Simulation summary

orthorhombic Ti3N2O3 (space group Cmc2_1), under biaxial strain of +0.8% in the (001) plane by SCAN (remark: doubtful) => mean electron effective mass 1.55 electron masses
orthorhombic HfNbTi2O8 (space group Cmm2), pressurized to 2.5 GPa by DFT-PBEsol => volume 11 Å³ per atom
orthorhombic CoNiGeSi (space group Pmc2_1), uniaxial strain ε = -4.5% along [100] by DFT-PBEsol => density of states within about 0.2 eV of the Fermi level 0.369 states/eV per atom, energy relative to the unstrained cell 4.621 meV/atom, uniaxial stress, positive in tension -2.446 GPa
monoclinic Sc4InB2N7 (space group Cm) by BLYP => computed smallest direct gap 0.947 eV
Cd2AsCl (space group R3m), at 2 GPa by DFT-PBE => volume 29 Å³ per atom
4H-SiC, under biaxial strain of -1% in the (0001) plane by DFT (LDA) => computed band gap 2.1 eV [lab value: unstrained SiC (4H, P63mc): band gap 3.26 eV (indirect)]
Rb3Cl2Br (space group P-6m2) by DFT (r2SCAN) => mean electron effective mass 0.42 electron masses
orthorhombic WZrSi2 (space group Pmc2_1) by MACE-MPA-0 (machine-learned potential) => lowest optical phonon at the zone centre (negative if imaginary) 39.33 cm⁻¹
trigonal ZrNb2MoN4 (space group P-3m1) by DFT-PBEsol => bulk modulus 315 GPa
monoclinic V2WCN2 (space group Pm) by DFT-PBEsol => formation energy -0.7 eV per atom
trigonal ZrSnS2Se2 (space group P3m1) by PBE+D3(BJ) => hole mass (harmonic mean over directions) 0.312 m_e
CuAu-ordered Ga2SbAs (space group P-4m2), +1.6% biaxial strain in the (110) plane by SCAN => energy relative to the unstrained cell 5.026 meV/atom, mean in-plane stress, positive in tension 1.585 GPa
orthorhombic V2NbMoO8 (space group Cmmm) by DFT-PBE => formation energy -2.3 eV per atom
orthorhombic MgNb2O6 (space group Cmmm) by DFT-PBE (remark: doubtful) => mean electron effective mass 1.04 electron masses
InGaAl4Sb6 (space group P3m1), +0.8% biaxial strain in the (0001) plane by DFT-PBE => strain normal to the (0001) plane -0.392 %
orthorhombic PbGe7 (space group Pmm2), +3% shear, axes [100] and [010] by GFN1-xTB (tight binding) => density of states within about 0.2 eV of the Fermi level 0.053 states/eV per atom, energy relative to the unstrained cell 1.607 meV/atom, shear stress 0.646 GPa